First-principles data

Task: estimate the TASK result for O vacancy decorated with 2 H atoms near the (001) interface of monoclinic HfO2 on amorphous SiO2 (2.0 Å into the amorphous SiO2 from interface 1) (remark: one site in one model; a metastable level in HSE06; the passivant doesn't stay bonded at the defect; the same calculation in HSE06 missed its lab check).
Answer: thermodynamic transition level ε(+4/+3) referenced to the valence band maximum of monoclinic HfO2 3.60 eV